{"formula": "w-Al₀.₆₇Sc₀.₃₃N:B with B at 8.33% of cation sites", "case": "(0001) layer biaxially strained by -1%, one Al₂₈Sc₁₆B₄N₄₈ quasirandom cell, no configurational averaging", "xc": "DFT (LDA)", "remark": "not checked against measurements", "longitudinal sound speed along c at open circuit [km/s]": 7.80}
{"formula": "rhodium", "sg": "Fm3̄m", "case": "under uniaxial tension along [100], all other stress components relaxed", "xc": "DFT-r2SCAN", "remark": "run without spin, though a magnetic state lies lower at the highest stress", "strain energy (at 1% tensile strain) [meV/atom]": 1.4, "strain energy (at 2.5% tensile strain) [meV/atom]": 8.5, "strain energy (at 5% tensile strain) [meV/atom]": 32.9, "strain energy (at 7.5% tensile strain) [meV/atom]": 71.0, "strain energy (at 10% tensile strain) [meV/atom]": 120.5}
{"formula": "gas-phase reaction GeF3Cl → GeF3 + Cl", "xc": "ωB97M-V//PBE0-D3(BJ)", "bond dissociation enthalpy at 298 K [kJ/mol]": 386.8, "Gibbs energy of reaction at 298 K and 1 bar [kJ/mol]": 345, "Gibbs energy of reaction at 500 K and 1 bar [kJ/mol]": 317, "Gibbs energy of reaction at 700 K and 1 bar [kJ/mol]": 289}
{"formula": "bare tungsten(110)", "case": "pyridine adsorbed, at a gas pressure of 10 Pa, in a 1.13 nm² simulation cell", "xc": "transition-state theory on r²SCAN+rVV10", "log10 of the equilibrium fractional coverage by the intact molecule, ignoring reactions (250 °C)": 0.0}